First-principles data

Crystal & Symmetry & Case & Method & Remark & Specific surface energy [J/m2] \\
\hline
Pd$_7$Sc$_3$(1 0 0) surface & C2/m & 7.0 Å film & r2SCAN+SOC & doubtful: it includes the strain energy of another functional's geometry & 1.53 \\